Calculated properties

| Formula | Space group | Functional | Result |
|---|---|---|---|
| (0001)-oriented Bi2Sn2Te5 surface | P-3m1 | RPBE | adsorption energy of H by RPBE 1.31 eV |
| Ni2Ir | I4/mmm | DFT-r2SCAN | largest atomic moment 0.87 μB; magnetisation 0.73 T; size of the spin polarisation at Fermi level 37 %; lead of parallel spins over the best other order 32 meV per magnetic atom |
| kesterite Ag2ZnSiSe4 | - | r2SCAN+rVV10 | volume 23.7 Å³ per atom |
| CoPtO2 | R-3m | DFT-r2SCAN | density 11.61 g/cm³; energy above competing phases -113 meV/atom; cohesive energy 5.10 eV/atom; states at Fermi level 0.10 per eV per atom |